Hf2Sn (Cmmm) by r2SCAN meta-GGA → unscreened plasma energy of free electrons 3.37 eV, least unscreened plasma energy over polarisations 3.20 eV, lowest plasmon 16.85 eV, sunlight absorbed by an opaque piece 43 %, daylight through a 10 nm film 22 %, width of hyperbolic range 0.00 eV